## gaseous Ta(O)Me, name: methyloxotantalum
ωB97M-V//ωB97X-D3(BJ) results
remark: spin-contaminated
Ta 6s contribution to the orbital from which the electron is removed in vertical ionisation: 46 %
Ta 5d contribution to the orbital from which the electron is removed in vertical ionisation: 45 %
residual weight of the vertically ionized orbital after projecting out the occupied free-atom shells: 6 %
hole-orbital RMS radius (vertical ionisation): 1.6 Å